{"compound": "tetragonal HfCuSn", "space_group": "I4/mmm", "system": "Sb atom occupying a Sn lattice site, 1 in every 10 substituted", "method": "PBEsol", "electronic DOS in a window of about ±0.4 eV centered on the Fermi energy [states/eV per atom]": 0.346}
{"compound": "monoclinic BaCaC₂O₆", "space_group": "P2₁/m", "system": "(010) facet, d_slab = 5.2 Å", "method": "BEEF-vdW", "CBM depth below vacuum [eV]": 2.82}
{"compound": "MnFePt3Ni3", "space_group": "P-4m2", "system": "Cr substituting for Mn, 1 in 4", "method": "PBEsol", "energy of substitution [eV]": 0.44}
{"compound": "RbLiBr2", "space_group": "Immm", "system": "(100) surface, 8.5 Å film", "method": "r2SCAN+D3(BJ)", "computed smallest valence-to-conduction band gap at the same k-point [eV]": 4.677}
{"compound": "YHOSe", "space_group": "P21/m", "method": "r²SCAN", "CBM effective mass [m0]": 1.51}
{"compound": "Y2ZnAl", "space_group": "Fm-3m", "system": "(110) surface, 10.0 Å film", "method": "PBEsol", "work function Φ [eV]": 3.64}
{"compound": "orthorhombic CoPTe", "space_group": "Pmn2₁", "method": "HSE06", "remark": "doubtful: the average over energy may be far from the value at the Fermi level itself, and can even change the other way", "electronic DOS in a window of about ±0.4 eV centered on the Fermi energy [states/eV per atom]": 0.107}
{"compound": "orthorhombic ZrTi₂Pt₄Si₄", "space_group": "Imm2", "method": "HISS", "electronic DOS in a window of about ±0.4 eV centered on the Fermi energy [states/eV per atom]": 0.165, "formation energy referenced to the Immm phases of Zr₃Pt₄Si₄ and Ti₃Pt₄Si₄ [meV/atom]": 24.31}
{"compound": "orthorhombic Sc₆Rh₅Ge", "space_group": "Immm", "system": "neutral Rh vacancy (site 3 of 3), calculated in a cell of 24 atoms", "method": "r²SCAN", "electronic DOS in a window of about ±0.4 eV centered on the Fermi energy [states/eV per atom]": 0.510}
{"compound": "Sc3NiZn2", "space_group": "Cmmm", "system": "(010) surface, 13.7 Å film", "method": "N12", "work function Φ [eV]": 3.55}
{"compound": "trigonal LiMnIrO₆", "space_group": "P312", "method": "HSE06", "remark": "doubtful: the run may have ended in a false, metastable or unconverged electronic or spin state", "magnetization M [Bohr magnetons per atom]": 0.33}
{"compound": "tetragonal RaAgPoF", "space_group": "P4/nmm", "system": "(101) facet, d_slab = 8.4 Å", "method": "r²SCAN", "computed smallest valence-to-conduction band gap at the same k-point [eV]": 0.767}
{"compound": "tetragonal KNaLi₂S₂", "space_group": "P4mm", "system": "neutral S vacancy (site 2 of 2), 24-atom simulation cell, with respect to the elemental phases", "method": "AM05", "remark": "doubtful: it includes the strain energy of another functional's geometry", "formation energy [eV]": 4.68}
{"compound": "La4BiAsSe2", "space_group": "P2/m", "method": "r²SCAN", "lattice parameter along the a axis [Å]": 7.641, "length of lattice vector b [Å]": 4.438, "c [Å]": 7.739, "angle β between the conventional lattice vectors a and c [°]": 109.5}
{"compound": "monoclinic Mn₂Fe₃Ni₅", "space_group": "P2/m", "system": "neutral Mn vacancy, 30-atom simulation cell, with respect to the elemental phases", "method": "PBEsol", "remark": "doubtful", "formation energy [eV]": 1.11}
{"compound": "Ti₅In", "system": "(010)-oriented slab, roughly 12 Å in thickness, outermost Ti sites occupied by Sc", "method": "PBEsol", "electronic DOS in a window of about ±0.2 eV centered on the Fermi energy [states/eV per atom]": 1.688, "spin polarisation in the vicinity of the Fermi level [%]": 2.22, "maximum atom-resolved spin moment [μ_B]": 0.065}